Au<sub>5</sub>CuSn<sub>6</sub>(10-10) surface in P-31m, 12.9 Å film by DFT-HSE06 -> work function 4.42 eV
YHfP2 in R-3m, (11-20) surface, 7.6 Å film by DFT-r2SCAN -> work function 3.65 eV
SrY<sub>2</sub>S<sub>3</sub>(11-20) surface in P-3m1, 7.9 Å film by r2SCAN+SOC -> work function 2.31 eV
OsSbTe(110) surface in P2<sub>1</sub>/c, 8.9 Å film by DFT-r2SCAN -> work function 4.70 eV
La<sub>3</sub>AuGa<sub>3</sub>Ge<sub>2</sub>(10-10) surface in P-62m, 6.3 Å film by DFT-r2SCAN -> work function 2.55 eV
Ti<sub>3</sub>MoCo<sub>2</sub>(101) surface in P4/mmm, 8.6 Å film by DFT-r2SCAN -> work function 4.13 eV
La2CuSn6 in Amm2, (010) surface, 8.9 Å film by DFT-PBEsol -> work function 3.95 eV
Ti3Mo2 in R-3m, (0001) surface, 13.7 Å film by HSE12s -> work function 3.56 eV
IrPt(001) surface in I4<sub>1</sub>/amd, 3.9 Å film by DFT-PBEsol -> work function 5.88 eV
TiF in R-3m, sheet, 4 layers by DFT (LDA) -> work function 4.80 eV
HfAlC<sub>2</sub>(110) surface in P4/mmm, 6.8 Å film by DFT-HSE06 -> work function 4.63 eV
TiPdSi(10-10) surface in P-62m, 14.7 Å film by r2SCAN+SOC -> work function 4.43 eV
ordered Ge<sub>0.4</sub>Si<sub>0.6</sub>C, P dopant on a Si site (site 2 of 3) in a sheet, 1 in 12 by DFT-PBEsol (remark: doubtful) -> work function 4.30 eV
MgLa<sub>2</sub>Cu<sub>2</sub>(101) surface in P4/mbm, 7.0 Å film by vdW-DF-C09 -> work function 2.34 eV
CaLaIrCu in Amm2, (110) surface, 8.6 Å film by DFT-PBEsol -> work function 3.16 eV
Nb3Br8, Hf substituting for Nb in a sheet, 1 in 9 by DFT-r2SCAN (remark: doubtful) -> work function 4.50 eV
Rh3Ga in Pmmn, (100) surface, 4.4 Å film by DFT-PBEsol -> work function 4.94 eV
Ta<sub>4</sub>NiP(101) surface in P4/mcc, 7.6 Å film by DFT-PBEsol -> work function 4.30 eV
La<sub>3</sub>Pd<sub>2</sub>Sn<sub>4</sub>(010) surface in C2/m, 9.4 Å film by r2SCAN+SOC -> work function 3.61 eV
SrCa<sub>4</sub>Au<sub>2</sub>, thin (001)-oriented layer, about 8 Å thick (on the ordered crystal's own axes) by DFT-HSE06 (remark: doubtful: this k-mesh is coarse for a metal) -> work function 2.49 eV
Hf<sub>2</sub>TaSe<sub>6</sub> in C2/m, 2D sheet, 2 layers by r2SCAN-L (remark: doubtful) -> work function 4.88 eV
ThCr2Si2-type BaRu<sub>2</sub>As<sub>2</sub>(101) surface in I4/mmm, 7.8 Å film by r2SCAN+rVV10 -> work function 4.22 eV
LaPtRhGe<sub>2</sub>(100) surface in P4/nmm, 4.3 Å film by DFT-PBEsol -> work function 3.85 eV
NiCu<sub>2</sub>(10-10) surface in P-3m1, 10.8 Å film by DFT-PBEsol -> work function 4.82 eV
ZrIrGa<sub>2</sub>(001) surface in Cmcm, 12.8 Å film by HSE12s -> work function 4.24 eV
LaAuInGa2 in Imm2, (100) surface, 6.5 Å film by DFT (LDA) -> work function 4.12 eV
Ta<sub>3</sub>In<sub>2</sub>Se<sub>6</sub>(10-11) surface in R32, 10.1 Å film by DFT-PBEsol -> work function 4.11 eV
Mg2In7 in P-31m, (0001) surface, 21.9 Å film by DFT-HSE06 (remark: doubtful: the k-mesh, or the interpolation on it, may be too coarse) -> work function 4.00 eV
RbTeF<sub>6</sub>, thin (11-20)-oriented layer, about 8 Å thick (on the ordered crystal's own axes), with Cl for the outermost F by DFT (LDA) -> work function 7.07 eV
CoNi<sub>3</sub>(100) surface in Imm2, 7.3 Å film by DFT-r2SCAN -> work function 4.22 eV
TiPt<sub>8</sub>(100) surface in I4/mmm, 8.3 Å film by DFT-PBEsol -> work function 5.40 eV
Nb<sub>4</sub>GeC<sub>2</sub>Sb(11-20) surface in P-6m2, 8.2 Å film by DFT-PBEsol -> work function 4.01 eV